Computed values

At the r²SCAN-D4//PBE0-D3(BJ) level, the gas-phase reaction Ru(Me-amd)3 + H2O → Ru(OH)(Me-amd)2 + HMe-amd (Me-amd: N,N'-dimethylacetamidinato) (remark: not checked against measurements; the saddle lies below the separated products; the barrier from the reactants' complex may be much higher) shows a single-step enthalpy barrier at 298 K from separated reactants of 15.2 kJ/mol.

According to r²SCAN-D4//ωB97X-D3(BJ), the gas-phase ligand exchange Ru(C2H5)Cp(CO)2 + AlCl3 → RuCpCl(CO)2 + Al(C2H5)Cl2 (remark: not checked against measurements; the saddle lies below the separated products) has an activation enthalpy at 298 K relative to the separated reactants on the singlet surface of 41.1 kJ/mol.

According to r²SCAN-D4//PBE0-D3(BJ), the gas-phase reaction Rh(Me-amd)(CO)2 + NH3 → Rh(NH2)(CO)2 + HMe-amd (Me-amd: N,N'-dimethylacetamidinato) (remark: not checked against measurements; the saddle lies below the separated products; the reactants first form a complex; the barrier from the reactants' complex may be much higher) has a single-step enthalpy barrier at 298 K from separated reactants of -21.9 kJ/mol.

According to PBE0-D3(BJ)//ωB97X-D3(BJ), the gas-phase reaction Si(CH3)3(OCH3) + SiH3OH → Si(CH3)3(OSiH3) + CH3OH (second reactant: a molecular model of a lone silanol, in its smallest model; surface modeled: silica) (remark: not checked against measurements) has an activation enthalpy at 298 K relative to the separated reactants on the singlet surface of 96.7 kJ/mol.